First-principles data

Formula  Case  Theory  max. displacement in the slab as the OH group gets clear [Å]
hydroxylated wurtzite ZnO(0001), with 5.6 bridging OH per nm²  recoil ejection of OH from the surface, single 4.499 eV recoil event, entire OH fragment knocked perpendicularly away from the surface, initially held by 3 O–Zn bonds with its O atom 0.96 Å lower than the highest atom, lateral cell area 1.08 nm², 0 K  r2SCAN molecular dynamics  0.31